{"compound": "hydroxylated monoclinic HfO₂(001), with 7.6 bridging OH per nm²", "system": "etch step *Hf + *OH + HF(g) + HF(g) → *Hf-F + HF(g) + H2O(g) (HF turning OH into H2O, with a second HF as the proton's relay), 1.06 nm² surface cell", "method": "r2SCAN+rVV10", "bond length of the newly formed Hf–F bond in the product state [Å]": 1.96}
{"compound": "(101) face of alpha-cristobalite SiO₂ carrying 4.9 hydroxyls per square nanometre as single silanols", "system": "surface O atom (bonded to H and Si, and to Ga of the adsorbate; donating an H bond to O; 0.3 Å below the adsorbate-free surface's top heavy atom) beside intact adsorbed GaMe2Cl, coverage = 0.61/nm2", "method": "PBEsol ΔSCF on r2SCAN+rVV10 geometries", "remark": "its lab check passed, but had no case like this", "binding energy Eb of the oxygen 1s level with respect to the vacuum level of the surface without adsorbates (calibrated to one measured line) [eV]": 539.03, "ΔBE(O 1s) vs. the substrate peak [eV]": 1.09}
{"compound": "Si-I", "system": "substitutional Bi atom paired with a single vacancy, charge 0, spin 1/2, about Cs symmetry, nucleus: Si with 3 Si at 2.34 to 2.35 Å and 1 Bi at 2.71 Å, 4.57 Å from the atom with the most spin", "method": "r2SCAN on HSE06 geometries", "remark": "the ground state is unsure; may be spin-contaminated; rough, as it's sensitive to the k-mesh; the isotropic part lacks core polarization", "isotropic ²⁹Si hyperfine parameter A_iso [MHz]": 41.0, "²⁹Si dipolar hyperfine coupling T (A∥ = a_iso + 2T) [MHz]": 10.0}
{"compound": "alpha-Al₂O₃", "system": "Ga dopant on an Al site paired with interstitial Cu, charge +3, spin 1, about C1 symmetry, nucleus: O with 4 Al at 1.91 to 2.13 Å and 1 Cu at 1.92 Å, 1.92 Å from the atom with the most spin", "method": "HSE", "p-projected spin magnetization within the atom's PAW sphere [electrons]": 0.137}